crystal & space group & system & method & result \\
\hline
Ba2 O6 Ru1 Sn1 & Fm-3m, cubic & - & DFT-PBEsol & density 7.341 g/cm³; mean distance to the nearest neighbour 2.179 Å; lattice constant a 8.114 Å; mean distance from the Sn site to its 6 nearest neighbours 2.057 Å \\
ordered Mg$_{0.5}$Cd$_{0.25}$Zn$_{0.25}$Se & P4/mmm, tetragonal & (110)-plane biaxial strain: -2.25% & DFT (r2SCAN) & lattice constant a 5.486 Å; lattice constant c 5.386 Å; density 5.560 g/cm³; mean distance to the nearest neighbour 2.693 Å; shortest distance from Se to its first shell of neighbours 2.693 Å; longest distance from Se to its first shell of neighbours 2.743 Å \\
Co7 Fe8 Ni1 & P4/mmm, tetragonal & (001)-plane biaxial strain: -2% & EAM (force field) & volume 11.3 Å³ per atom \\
As1 Bi1 Pd2 Sr1 & I4mm, tetragonal & - & DFT (r2SCAN) & formation energy -0.70 eV per atom \\